Simulation summary

crystal; symmetry; case; functional; remark; result; experiment
AlCo₆Rh; P6̄m2; -; DFT-r2SCAN; -; "density 8.759 g/cm³; mean distance to the nearest neighbour 2.498 Å; lattice constant a 5.071 Å; lattice constant c 4.115 Å; mean distance from the Al site to its 12 nearest neighbours 2.537 Å"; -
In₂N₅Sc₂Y; I4/mmm; -; DFT-PBEsol; -; volume 12 Å³ per atom; -
Sr3Al2Ge2; Immm; -2.25% biaxial strain in the (100) plane; DFT-r2SCAN; -; "density of states within about 0.2 eV of the Fermi level 0.270 states/eV per atom; energy relative to the unstrained cell 9.988 meV/atom; mean in-plane stress, positive in tension -2.485 GPa"; -
Ba₂CuInO₃S; P4/nmm; +4.5% shear strain between [110] and [001]; DFT-r2SCAN; doubtful: the cells may differ in a second way, such as a distortion that only some of them made, so their differences needn't come from the stated change; energy relative to the unstrained cell 5.052 meV/atom; -
B₂NbW; P1; P1 order with 60% unlike pairs; DFT-r2SCAN; -; "density of states within about 0.4 eV of the Fermi level 0.333 states/eV per atom; energy relative to the Amm2 order -0.066 meV/atom"; -
Ca₇O₂Sb₃; I4/mmm; -; MACE-MPA-0 (machine-learned potential); -; "shear modulus (Hill average) 28.62 GPa; Young's modulus (Hill average) 69.01 GPa; elastic constant C11 80.89 GPa; elastic constant C12 24.26 GPa; elastic constant C13 21.22 GPa; elastic constant C33 60.46 GPa"; -
zinc monoselenide; P6₃/mmc; -; rSCAN; doubtful: it includes the strain energy of another functional's geometry; formation energy -0.5 eV per atom; ZnSe (F-43m): formation enthalpy -163 kJ/mol, or -0.8447 eV/atom (298 K)
ordered Mo₀.₇₅W₀.₂₅S₂; Imm2; -; GFN1-xTB (tight binding); doubtful; hole mass (harmonic mean over directions) 1.391 m_e; -